Simulation summary

CaBiBS4 [No. 12] was studied in DFT-r2SCAN, where its average distance between Ca and its 9 nearest neighbours equals 3.113 Å.